Cu14InGa in P4/mmm, neutral Ga-on-Cu antisite (site 2 of 5), 32-atom cell, from the pure elements by r2SCAN -> formation energy -0.36 eV
C2MoSc (11-20) surface in P6_3/mmc, 7.8 Å slab by r2SCAN -> density of states within about 0.2 eV of the Fermi level 0.558 states/eV per atom
Hf2Nb2CN3 in P2/m, (110) surface, 10.7 Å film by PBEsol -> surface energy 2.33 J/m²
Al2N3Ti5 in R-3m, neutral Ti self-interstitial, periodic cell with 40 atoms by r2SCAN -> largest shift of a host atom 1.715 Å
AlGa2NP2 in I-4m2, Si on the Al site, site fraction 1/5 by r2SCAN -> lattice constant a 3.635 Å, lattice constant c 15.40 Å, mean distance from the doped site to its 4 nearest neighbours 2.240 Å, change in volume per atom -0.414 %
BrCa4Cl3F2H2 in Fmm2 by SevenNet-0+D3(BJ) (machine-learned potential) -> formation energy -2.46 eV per atom
BPd2 in Pnnm by r2SCAN+SOC -> formation energy -0.28 eV per atom
AsLa2Se in Pmmn, Sb on the As site, site fraction 1/8 by HSE06 -> substitution energy 0.94 eV
Mo2S2SeTe in C2/m, sheet, 1 layer by HSE06+D3 (remark: doubtful) -> electron affinity 3.40 eV
Co2InY2 in C2/c by r2SCAN -> density of states within about 0.4 eV of the Fermi level 0.863 states/eV per atom, spin polarisation near the Fermi level -30.69 %, shear modulus (Hill average) 30.00 GPa, Young's modulus (Hill average) 76.61 GPa, largest spin moment on one atom 1.359 μB, Poisson's ratio (Hill average) 0.277
Al6Ga2Ru in P31m, neutral interstitial N, periodic cell with 27 atoms by r2SCAN -> largest shift of a host atom 0.362 Å
AuBaLaTe3 in P2_1/m, neutral Au-on-Te antisite (next to 1 Au), 24-atom cell, μi = μi(pure element) by PBEsol+D3 (remark: doubtful: it includes the strain energy of another functional's geometry) -> formation energy 2.68 eV
GeLa6S2Te3 in C2/m by r2SCAN -> formation energy -1.95 eV per atom
L12 Pd3Ti by LDA -> density of states within about 0.4 eV of the Fermi level 0.939 states/eV per atom
Cd2Pb2S3Te (010) surface in Cm, 8.2 Å slab by HSEsol+SOC (remark: doubtful: it includes the strain energy of another functional's geometry) -> surface energy 0.25 J/m²
AlCu3Ti2 in P6_3/mmc, Sn on the Al site, site fraction 1/6 by AM05 (remark: doubtful: it includes the strain energy of another functional's geometry) -> substitution energy 0.32 eV
LiScI4 in C2/m, sheet, 2 layers by HSE06+D3 -> electron affinity 4.13 eV
Ba2GaPdRh in P4/nmm by r2SCAN -> formation energy -0.59 eV per atom
Mn5Si3-type Zr5Si3 in P63/mcm, Ga substituting for Si, 1 in 12 by HISS -> density of states within about 0.4 eV of the Fermi level 0.352 states/eV per atom
Pd2Sc2Sn in P4/mbm, Pb on the Sn site, site fraction 1/6 by PBEsol -> substitution energy 0.59 eV
blue gold (AuIn2) by HSEsol (remark: doubtful) -> density of states within about 0.4 eV of the Fermi level 0.266 states/eV per atom
C3Sc4 in I-43d by PBEsol -> longitudinal speed of sound in a polycrystal 7.534 km/s, transverse speed of sound in a polycrystal 4.366 km/s, elastic Debye temperature 614.3 K
Ca2Co4Ga5Ge in Cm, near configuration by LDA -> density of states within about 0.4 eV of the Fermi level 0.649 states/eV per atom
AgBaZn2 (11-20) surface in R3m, 6.7 Å slab by PBEsol -> surface energy 0.69 J/m²
Al2LaSc2 (100) surface in P4/mbm, 8.5 Å slab by HISS+SOC -> work function 4.04 eV
C4NbTa2Ti in P4/mmm by r2SCAN -> formation energy -0.84 eV per atom
HfTiSi4 in Pmma, neutral H interstitial, 48-atom cell, from the pure elements by OFR2 (remark: doubtful: it includes the strain energy of another functional's geometry) -> formation energy 1.03 eV
AgLa5Mg4 in P4/mmm, neutral Mg-on-Ag antisite, 40-atom cell, μi = μi(pure element) by PET-OMat-S (machine-learned potential) -> formation energy 0.44 eV
Mo5W2 in I4/mmm, neutral vacancy on the W sublattice, periodic cell with 35 atoms by vdW-DF2 -> density of states within about 0.4 eV of the Fermi level 0.618 states/eV per atom
GaMg2O6Pt in R3, Si on the Ga site, site fraction 1/4 by rev-vdW-DF2 -> density of states within about 0.4 eV of the Fermi level 0.385 states/eV per atom
CSi9Sn2 in P3m1 by WC -> density of states within about 0.4 eV of the Fermi level 0.166 states/eV per atom
RbLi2SbBr6 in R-3 by MACE-MPA-0 (machine-learned potential) -> volume 36.2 Å³ per atom